formula; case; theory; remark; result
freestanding (001)-oriented antipolar Pbca HfO2 thin film with a thickness of 6 cation layers; indexed on a 10.0 × 5.2 × 5.0 Å cell, in-plane lattice relaxed, with areas as cut, bare; one-shot HSE06 on r2SCAN+rVV10 orbitals and geometries; "not checked against measurements; the k-mesh can miss a band edge"; E_vac − E_CBM(bulk) averaged over both faces 2.45 eV
a free-standing (-101) film of 8 cation layers cut from monoclinic (P21/c) Hf0.5Zr0.5O2; Hf and Zr in alternate planes, bare; HSE06 on r2SCAN+rVV10 geometries; "not checked against measurements; the k-mesh can miss a band edge"; E_vac − E_CBM(bulk) averaged over both faces 2.02 eV
a free-standing (011) film of 6 cation layers cut from polar orthorhombic (Pca21) ZrO2; polar axis c, with 1 × (F⁻ added on the positive face and O replaced by F on the negative face) per 38 Å² cell; one-shot HSE06 on r2SCAN+rVV10 orbitals and geometries; "not checked against measurements; the k-mesh can miss a band edge"; "electron affinity (EA) based on the bulk conduction band edge, on the face with positive polarisation charge 3.60 eV; bulk-referenced electron affinity (negative polarization face) 1.74 eV"